Calculated properties

Compound  Symmetry  System  Method  Remark  Result
oxidation of the Si–H bond in Si(OH)F2-H by H2O2 in aqueous solution  -  3 extra explicit H2O, [etchant] = 1 M, multistep oxidation pathway  LC-ωPBE-D3(BJ)/SMD//B3LYP-D4  this method missed its lab check; the change with temperature is unreliable  log10 of the Eyring rate per bond in s⁻¹ (80 °C, 1 mol/L of etchant) -5.6
indium phosphide  No. 216  tensile loading in the [211] direction, uniaxial stress state  r2SCAN  -  stiffness of the softest long-wavelength acoustic wave (at 17.5% tensile strain) 7.3 GPa
regular O site near the interface between amorphous In2O3 and amorphous HfO2 on top of it  -  1.6 Å into the amorphous In2O3 from interface 2, total charge +1, reaction: O-H → H on another O, sought towards the channel's middle  HISS + transition-state theory with a kT/h prefactor  one path at one site in one model; not checked against measurements  log10 of the zero-point-corrected reverse rate per second (at 125 °C) 6.5; log10 of the zero-point-corrected reverse rate per second (at 400 °C) 9.3
gaseous MgF(NH2)  -  name: amidofluoromagnesium  binary-encounter-Bethe (BEB) theory on Hartree-Fock orbitals with an ωB97M-V threshold  not checked against measurements  peak total electron-impact ionization cross section 6.02 Å²; electron energy at the peak of the ionization cross section 81 eV
gas-phase dissociation Si(NEtMe)(OMe)3⁺ → Si(OMe)3 + NEtMe⁺ (rearranged)  -  -  ωB97M-V//ωB97X-D3(BJ)  not checked against measurements  dissociation energy at 0 K 2.02 eV
isolated neutral Ge–Sb atom pair  -  lowest-energy state found, zero impact parameter, as a function of c.m. collision energy  scalar-relativistic LDA  not checked against measurements  distance of closest approach (at 1 eV) 1.804 Å; distance of closest approach (at 3 eV) 1.736 Å; distance of closest approach (at 10 eV) 1.589 Å; distance of closest approach (at 30 eV) 1.382 Å; distance of closest approach (at 100 eV) 1.120 Å; distance of closest approach (at 300 eV) 0.892 Å
OH-terminated amorphous SiO2 (4.1 OH nm⁻²)  -  etch step (*O)3Si(OH) + HCOOH(g) → (*O)2Si(OCHO)(OH) + *OH (HCOOH breaking the Si-O back bond), Si center with Si-O distances of 1.59, 1.62, 1.64 and 1.65 Å before reaction, 1.62 Å bond cleaved, 1.45 nm² simulation cell  HSE06-D3(BJ)//r²SCAN+rVV10 with a ωB97M-V cluster correction  not checked against measurements; one patch of a glass that a learned potential made; one site of one small amorphous model; the surface is metastable, as it has a lower form  adsorption energy before reaction (negative if bound) -0.90 eV; reaction energy (from the separated reactants to the product) 0.43 eV
an adlayer of TiCp on Si-terminated C49-TiSi2(021) (axes a < c < b)  -  1.9 nm² cell  r²SCAN+rVV10//rev-vdW-DF2  not checked against measurements; may be too high, as it was run without spin  mean formation energy per adsorbate (3.7 per nm², against Ti(s), CH4(g) and H2(g)) 4.06 eV; mean formation energy per adsorbate (4.2 per nm², against Ti(s), CH4(g) and H2(g)) 4.26 eV
the gas-phase dissociative ionization e⁻ + AlCl3(NHMe2) → AlCl3 + HNMe2⁺ + 2 e⁻  -  -  ωB97M-V//ωB97X-D3(BJ)  not checked against measurements  thermochemical threshold energy at 0 K 10.05 eV
the gas-phase dissociative ionization e⁻ + C6H5I → C6H4I (SMILES Ic1[c]cccc1) + H⁺ + 2 e⁻  -  parent molecule: iodobenzene  ωB97M-V//ωB97X-D3(BJ)  -  thermochemical threshold energy at 0 K 18.30 eV
bixbyite yttrium oxide  -  defect pair of interstitial H and a Si dopant on an Y site (H_i–Si_Y), lowest-energy structure taken separately for each charge  HSE06  not checked against measurements  lowest principal value of the elastic dipole (positive if it expands the crystal) (charge +2, Fermi level at the valence band top) -11.2 eV; middle principal value of the elastic dipole (positive if it expands the crystal) (charge +2, Fermi level at the valence band top) -8.1 eV; highest principal value of the elastic dipole (positive if it expands the crystal) (charge +2, Fermi level at the valence band top) -5.1 eV
gas-phase reaction In(NMe2) → In + NMe2  -  -  CCSD(T)//PBE0-D3(BJ)  not checked against measurements; spin-orbit coupling is treated only roughly  bond dissociation enthalpy at 298 K 244.4 kJ/mol
reaction Rh(EtCp)(cod)* → Rh(cyclo[C(CHCH3)CHCHCHCH])(cod)* + H* on Rh(111) precovered with 1.3 (EtCp) per nm²  -  1.57 nm² cell, cod: 1,5-cyclooctadiene  optB88-vdW//rev-vdW-DF2  the same calculation in rev-vdW-DF2 missed its lab check on clean surfaces' barriers; any barrier to entering the layer is left out  energy of the transition state relative to the gas-phase reactant -0.89 eV
MoBr4 → MoBr3 + Br (gas phase)  -  -  r²SCAN-D4//ωB97X-D3(BJ)  not checked against measurements  bond dissociation energy at 0 K 3.12 eV
(2×2)-O/Ru(0001) (0.25 ML, hcp hollow)  -  N atom (bonded to 2 C and Ta; one of 5 alike) of intact adsorbed Ta(NMe2)5, surface concentration Γ = 0.99 nm⁻²  PBEsol ΔSCF on r²SCAN+rVV10 geometries  not checked against measurements; the hole is probably overscreened in this small cell  core-level N 1s binding-energy shift (relative to N bonded to 2 C and Ta in gaseous Ta(NMe2)5, 1.44, 1.45 and 2.03 Å from its heavy neighbours, after adding the adsorbate-free surface's work function) 0.35 eV
gaseous TiCl3(OiPr)  -  name: trichloro(isopropoxo)titanium  PBE0-D3(BJ)//ωB97X-D3(BJ)  not checked against measurements  vertical ionization energy 10.59 eV; vertical electron affinity 1.46 eV; adiabatic electron affinity 2.12 eV; anion vertical detachment energy 2.69 eV
dissociation step Mo(HI)(NH)I2(ad) → Mo(NH)I2(ad) + HI(ad) on β-Mo2N(001) with mixed Mo/N termination  -  -  r²SCAN+rVV10//rev-vdW-DF2  this method puts whole depositions too far uphill; a bond is so stretched that an adsorbate may be little more than its pieces; the program warned about an electronic state  reaction energy (each species adsorbed separately) -0.21 eV
gaseous Ru(CO)(PH3)⁻  -  doublet, anion of: carbonyl(phosphine)ruthenium  ωB97X-D3(BJ)  -  zero-point energy 0.919 eV; lowest harmonic wavenumber 59 cm-1; highest harmonic wavenumber 2395 cm-1
an isolated pair of neutral Fe and Se atoms  -  lowest electronic state found, spin-unrestricted  scalar-relativistic PBE0  unlike r2SCAN's  net number of unpaired spins (0.4 Å apart) 0.00; net number of unpaired spins (1.1 Å apart) 4; net number of unpaired spins (1.4 Å apart) 2
interstitial oxygen in amorphous indium zinc oxide (In:Zn = 5:1)  -  site geometry at q = 0: peroxide, O(1)–In 2.13, 2.21 Å, O(2)–In 2.14, 2.33, 2.63 Å  DD-PBE0  a learned potential made the glass; not checked against measurements, and a related check on crystals missed; one site in one model  transition level below conduction band (0/-2) 0.65 eV; transition level above valence band (0/-2) 1.74 eV
reaction SiI3CH3* → CH3* + SiI3* on Si-terminated PtSi(011) (axes b < a < c)  -  -  optB88-vdW//rev-vdW-DF2  the same calculation in rev-vdW-DF2 missed its lab check; only an estimate, as no saddle converged; further bonds break past the saddle  activation barrier from the adsorbed reactant 1.48 eV; energy of the transition state relative to the gas-phase reactant 0.65 eV
CHCHCH* decomposition to C2H2* + CH* on an Si-terminated MnP-type RhSi(011) slab with axes labelled so that b < a < c  -  -  harmonic transition-state theory on optB88-vdW//rev-vdW-DF2  the same calculation in rev-vdW-DF2 missed its lab check on barriers  log10 of the forward rate constant in s⁻¹ (200 °C) -9.3; log10 of the forward rate constant in s⁻¹ (300 °C) -5.4; log10 of the forward rate constant in s⁻¹ (400 °C) -2.7; log10 of the backward rate constant in s⁻¹ (300 °C, per site at unit coverages) 5.4
gas-phase dissociative ionization e⁻ + ZrF4(py) → ZrF4⁺ + pyridine + 2 e⁻  -  py: pyridine  B2GP-PLYP-D3(BJ)//ωB97X-D3(BJ)  not checked against measurements  thermochemical threshold energy at 0 K 15.17 eV
Hf0.5Zr0.5O2 (polar orthorhombic Pca2₁) doped with Ni on 6.25% of the cation sublattice and charge-balanced by vacancies on 3.12% of O sites  -  σ = 0, single SQS configuration, Hf15Zr15Ni2O62  r2SCAN  not checked against measurements  lattice constant a 5.242 Å; lattice constant b 5.051 Å; lattice constant c 5.089 Å